Q: What does DFT (r2SCAN) give for an In atom (bonded to 5 O; 3.89 Å from the defect) at an O vacancy holding one H (charge -1; as H on metal; the missing O was bonded to 4 In; nearest metals In at 1.9 Å, In at 1.9 Å, In at 2.2 Å, In at 2.7 Å and In at 3.9 Å) in amorphous In-Ga-Zn-O (In:Ga:Zn = 4:1:1) (remark: such values missed their lab check, which had only other elements; a learned potential made the glass; it may ionize in a larger cell; metals trap two of the electrons, and in HSE06 such forms are almost never as stable as charge +1)?
A: The indium-115 quadrupolar coupling C_Q is 376 MHz and the ηQ is 0.12.

Task: estimate the r2SCAN on HSE06 geometries result for Al on Ti's site next to F on O's site in rutile TiO2 (space group P42/mnm) (charge -1, spin 1/2, about C1 symmetry, nucleus: O with 3 Ti at 1.88 to 2.04 Å, 2.04 Å from the atom with the most spin, mean of 2 alike).
Answer: electric quadrupole interaction constant eQV_zz/h of O-17 1.23 MHz and site spin magnetisation (Voronoi-cell integration) 0.009 electrons

Q: What does r2SCAN+rVV10 give for Sc,W-codoped polar orthorhombic HfO2 (Pca2₁) with 6.25% Sc and 3.12% W on the cation sites (stress-free, one quasi-random Hf29Sc2WO64 cell)?
A: The mean net Bader charge of Sc is 2.13 e.

Task: estimate the HSE06-D3//r2SCAN+rVV10 result for ZnEt2 adsorbed on bare 4H-SiC(11-20) (coverage 0.93 per nm², intact) (remark: the same calculation in r2SCAN+rVV10 missed its lab check; at best metastable, as a reacted form is lower in r2SCAN+rVV10).
Answer: energy of adsorption, negative when adsorption is favorable -3.27 eV

Q: What does DFT (r2SCAN) give for an O atom (bonded to 1 In, 1 Ga and 1 Zn; 3.99 Å from the defect) at an O vacancy with one H 2.1 Å away (charge -1; as H on metal; the missing O was bonded to 2 In, 1 Ga and 1 Zn; the metals nearest to the vacant site are In at 1.3 Å, In at 2.1 Å, Ga at 2.3 Å, Zn at 2.7 Å and Ga at 3.4 Å) in amorphous InGaZnO4 generated with a cooling rate of 3 K/ps (remark: such values missed their lab check; a learned potential made the glass; metals trap two of the electrons, and in HSE06 such forms are almost never as stable as charge +1)?
A: The C_Q (e²qQ/h) of ¹⁷O is 3.64 MHz and the ηQ is 0.67.

Task: estimate the HSE06 at r2SCAN's lattice result for a La–C defect pair (La_{Zr}–C_{O}) in baddeleyite (zirconium dioxide) (charge +3, at a 3-fold site of O, C1 symmetry, local vibrational mode: the highest of 3) (remark: its lab check passed, but had no case like this; the structure may be metastable in r2SCAN).
Answer: harm. freq. 1346 cm⁻¹

Q: What does optB88-vdW//rev-vdW-DF2 give for the reaction SiH2I2* → SiHI2* + H* on Si-terminated TaSi2(10-12) precovered with 6.5 I per nm² (1.53 nm² cell) (remark: not checked against measurements; the surface itself rearranges; an adsorbed state may be short-lived; it may split as it lands; the layer rearranges into a higher form than its reference, and a lower one may exist; the search may have missed a lower arrangement of the layer)?
A: The ΔEr (each adsorbed species calculated separately) is 0.91 eV.

Q: What does DFT (r2SCAN) give for CdTe (F-43m) with Cu on 6.25% of the Cd sites (9.0×10²⁰ cm⁻³) (periodic array of neutral dopants, at the undoped r2SCAN+rVV10 lattice, no spin-orbit coupling) (remark: the same calculation in HSE06 missed its lab check)?
A: The upward shift of the absorption onset energy is 0.200 eV.

Q: What does LC-ωPBE-D3(BJ)/SMD//B3LYP-D4 give for Si-Si cleavage by HF2⁻(aq) in SiGe modeled as the SiF3-Si(SiH3)(GeH3)2 cluster (3 further explicit waters, etchant at 1 mol/L, associative path) (remark: this method missed its lab check; the vibrations don't confirm a saddle)?
A: The relative Gibbs energy of transition state 3 (separated reactants = 0), Si–Si bond cleavage, 25 °C is 46.1 kJ mol⁻¹.

Q: What does HSE06 on r2SCAN geometries give for the O atom (of those within 4 Å) whose 1s level changes most at an O vacancy (charge 0) in amorphous ternary oxide containing indium and gallium in a mole ratio of 2 to 1 (remark: such values missed their lab check; a learned potential made the glass; some sites may ionize in a larger cell; some sites aren't minima in HSE06; some sites include a lasting rearrangement of the glass)?
A: The mean magnitude of the ¹⁷O quadrupolar coupling constant C_Q over 29 sites is 3.82 MHz, the ¹⁷O NMR quadrupolar coupling magnitude abs(C_Q), lowest of 29 sites is 1.68 MHz, the maximum absolute nuclear quadrupole coupling constant C_Q of oxygen-17 among 29 sites is 6.54 MHz, the 1σ scatter of absolute ¹⁷O C_Q values over 29 sites is 1.21 MHz, the ¹⁷O NMR quadrupolar coupling magnitude abs(C_Q), averaged over the 4 sites with 2 O–In and 1 O–Ga bonds each is 5.20 MHz and the ¹⁷O NMR quadrupolar coupling magnitude abs(C_Q), averaged over the 6 sites with 2 O–In and 2 O–Ga bonds each is 3.67 MHz.

Q: What does r2SCAN+rVV10 give for the band of the symmetric N-H stretch of weakly hydrogen-bonded NH2 bonded to Si (2 modes per cell) at the reacting site after the step N-H* + HfCl4 → N-HfCl3* + HCl on low-cristobalite SiO2(101) (NH2 coverage: 4.9 nm⁻²) (1.6 nm² cell) (remark: not checked against measurements; one of several forms of this termination; the product may have lower forms)?
A: The IR intensity per cell with the field normal to the surface is 7.7 km/mol.

Q: What does DFT (r2SCAN) give for a vacancy–Si defect pair (V_{La}–Si_{Al}) in rhombohedral LAO (space group R-3c, rhombohedral) (charge -2, C1 symmetry, atom: the defect's Si, with 6 O as neighbours)?
A: The single-atom spring constant k_max along the stiffest direction with all other atoms clamped is 26.0 eV/Å², the self-force constant along the middle principal axis with the rest of the lattice frozen is 24.0 eV/Å² and the on-site IFC (softest axis, other atoms fixed) is 21.0 eV/Å².